{"formula": "CSi4", "sg": "C2/m", "xc": "PET-OMat-S (machine-learned potential)", "volume [Å³/atom]": 14.4}